Al$_{4}$Rh$_{3}$Pt (Im$\bar{3}$m) (fixed PtNi$_{3}$Al$_{4}$ cell) was studied in PBEsol, where its electronic density of states near the Fermi level (within about 0.2 eV) equals 0.493 states/eV per atom, its elastic stiffness c11 equals 248.4 GPa, its elastic stiffness c12 equals 309.2 GPa and its elastic stiffness c44 equals 148.4 GPa. Within LDA, AlAsS$_{2}$ (P2/c) (pressurized to 3 GPa) is found to have an electronic density of states near the Fermi level (within about 0.2 eV) of 0.160 states/eV per atom. Ag$_{3}$Pt$_{4}$ (I4/mmm) was studied in vdW-DF-cx, where its electronic density of states near the Fermi level (within about 0.2 eV) equals 1.021 states/eV per atom. Al$_{5}$AuMoTa (Pmm2) was studied in TM, where its electronic density of states near the Fermi level (within about 0.2 eV) equals 0.302 states/eV per atom. B19 TiPd (Pmma) (+1% uniaxial strain along [001], other dimensions held) was studied in SOGGA, where its electronic density of states near the Fermi level (within about 0.2 eV) equals 1.156 states/eV per atom, its mean magnitude of the group velocity on the Fermi surface equals 2.993 10⁵ m/s, its elastic strain energy equals 0.936 meV per atom and its σ$_{uniaxial}$ (tensile > 0) equals 2.652 GPa. AgIr$_{5}$ (P4/mmm) was studied in HSE06, where its electronic density of states near the Fermi level (within about 0.2 eV) equals 0.620 states/eV per atom. ZnIr$_{2}$Ti$_{2}$ (P4/mbm) was studied in r2SCAN, where its electronic density of states near the Fermi level (within about 0.2 eV) equals 0.664 states/eV per atom. Zn$_{3}$Pd$_{5}$ (Cmmm) was studied in r2SCAN, where its electronic density of states near the Fermi level (within about 0.2 eV) equals 0.315 states/eV per atom. InGaZn$_{2}$ (Pmma) was studied in PBEsol, where its electronic density of states near the Fermi level (within about 0.2 eV) equals 0.341 states/eV per atom. Within PBEsol, SnAlNi (F$\bar{4}$3m) (fixed NiAlGe cell) is found to have an electronic density of states near the Fermi level (within about 0.2 eV) of 0.293 states/eV per atom, a mean magnitude of the group velocity on the Fermi surface of 10.35 10⁵ m/s, a maximum local spin moment of 0.000 μ_B, a VRH Poisson's ratio of 0.365, a speed of sound (longitudinal, polycrystalline) of 6.360 km s⁻¹ and an aggregate shear-wave velocity V$_{S}$ of 2.932 km s⁻¹. Cu2VSeO3 (Cm) was studied in rev-vdW-DF2, where its electronic density of states near the Fermi level (within about 0.2 eV) equals 0.449 states/eV per atom, its spin polarization around the Fermi energy equals -8.44 % and its maximum local spin moment equals 0.217 μ_B. BiZnCaSb (I4/mmm) (under biaxial strain of +1% in the (100) plane) was studied in r2SCAN, where its electronic density of states near the Fermi level (within about 0.2 eV) equals 0.123 states/eV per atom, its elastic strain energy equals 1.156 meV per atom and its mean biaxial stress (tension positive) equals 0.677 GPa. Within r²SCAN+SOC, ZnGeSe (P3m1) is found to have an electronic density of states near the Fermi level (within about 0.2 eV) of 0.313 states/eV per atom and a mean magnitude of the group velocity on the Fermi surface of 8.230 10⁵ m/s. Within LDA, GePbC (I4$_{1}$md) is found to have an electronic density of states near the Fermi level (within about 0.2 eV) of 0.477 states/eV per atom. monoclinic V8CrMo (C2/m, No. 12) was studied in r2SCAN, where its electronic density of states near the Fermi level (within about 0.2 eV) equals 1.349 states/eV per atom. Within v2-sregTM, VPt2Se3Te3 (P3m1) is found to have an electronic density of states near the Fermi level (within about 0.2 eV) of 0.429 states/eV per atom, a spin polarization around the Fermi energy of 60.72 % and a maximum local spin moment of 1.762 μ_B. Ti2ZrCo3 (P4/mmm) was studied in LDA, where its electronic density of states near the Fermi level (within about 0.2 eV) equals 0.832 states/eV per atom, its Voigt–Reuss–Hill shear modulus equals 58.87 GPa, its Young's modulus (Voigt–Reuss–Hill average) equals 160.6 GPa, its elastic stiffness c11 equals 270.3 GPa, its elastic stiffness c12 equals 182.9 GPa and its elastic stiffness c13 equals 134.1 GPa. B$_{5}$PBi$_{2}$Sb$_{2}$ (I$\bar{4}$m2) was studied in SCAN+rVV10, where its electronic density of states near the Fermi level (within about 0.2 eV) equals 0.028 states/eV per atom. CuIr$_{5}$ (P4/mmm) was studied in sX-LDA, where its electronic density of states near the Fermi level (within about 0.2 eV) equals 0.786 states/eV per atom. Within r²SCAN+SOC, VHf$_{2}$Ge$_{2}$ (P4/mbm) is found to have an electronic density of states near the Fermi level (within about 0.2 eV) of 0.487 states/eV per atom. Within PBEsol, CoCa$_{4}$Se$_{5}$ (R$\bar{3}$m) is found to have an electronic density of states near the Fermi level (within about 0.2 eV) of 0.341 states/eV per atom, a spin polarization around the Fermi energy of 90.39 % and a maximum local spin moment of 0.891 μ_B. CdIr$_{2}$Sc (Fm$\bar{3}$m) was studied in optB86b-vdW, where its electronic density of states near the Fermi level (within about 0.2 eV) equals 0.522 states/eV per atom, its mean magnitude of the group velocity on the Fermi surface equals 6.149 10⁵ m/s, its Voigt–Reuss–Hill shear modulus equals 61.79 GPa, its Young's modulus (Voigt–Reuss–Hill average) equals 166.2 GPa, its elastic stiffness c11 equals 216.8 GPa and its elastic stiffness c12 equals 159.9 GPa. Within optB86b-vdW, NiZrSi$_{3}$ (Cmmm) (pressurized to 6 GPa) is found to have an electronic density of states near the Fermi level (within about 0.2 eV) of 0.207 states/eV per atom. Al$_{3}$Co (P6$_{3}$/mmc) was studied in rMS-RPBEl, where its electronic density of states near the Fermi level (within about 0.2 eV) equals 0.208 states/eV per atom. Within PBEsol, Cu5AuSn2 (Amm2) (-2.25% biaxial strain in the (001) plane) is found to have an electronic density of states near the Fermi level (within about 0.2 eV) of 0.253 states/eV per atom, an elastic strain energy of 6.989 meV per atom and a mean biaxial stress (tension positive) of -3.358 GPa. Pd$_{3}$CaGe (Imma) was studied in vdW-DF-cx, where its electronic density of states near the Fermi level (within about 0.2 eV) equals 0.426 states/eV per atom. RuPt2AgAu4 (R-3m) was studied in GAM, where its electronic density of states near the Fermi level (within about 0.2 eV) equals 0.572 states/eV per atom, its spin polarization around the Fermi energy equals -55.81 % and its maximum local spin moment equals 2.168 μ_B. Within r²SCAN+D3(BJ), NbW$_{2}$S$_{6}$ (P$\bar{6}$m2) is found to have an electronic density of states near the Fermi level (within about 0.2 eV) of 0.301 states/eV per atom. Within PBEsol, rock-salt HgSe (Fm-3m) is found to have an electronic density of states near the Fermi level (within about 0.2 eV) of 0.510 states/eV per atom, a mean magnitude of the group velocity on the Fermi surface of 6.972 10⁵ m/s and a total energy with respect to the P63/mmc structure of -18.70 meV per atom. GeSiC (I-4m2) (-1.5% biaxial strain in the (001) plane) was studied in r2SCAN, where its electronic density of states near the Fermi level (within about 0.2 eV) equals 0.174 states/eV per atom, its elastic strain energy equals 4.445 meV per atom and its mean biaxial stress (tension positive) equals -2.625 GPa. Within r2SCAN, InPd$_{6}$V (P4/mmm) (pressurized to 5 GPa) is found to have an electronic density of states near the Fermi level (within about 0.2 eV) of 0.598 states/eV per atom, a spin polarization around the Fermi energy of 39.57 % and a maximum local spin moment of 1.434 μ_B. Within WC, MoBr$_{3}$ (Pm$\bar{3}$m) (remark: not the ground state; doubtful: the result may owe much to the strain of another method's geometry) is found to have an electronic density of states near the Fermi level (within about 0.2 eV) of 1.160 states/eV per atom, a mean magnitude of the group velocity on the Fermi surface of 2.903 10⁵ m/s, a spin polarization around the Fermi energy of 68.64 % and a maximum local spin moment of 1.487 μ_B.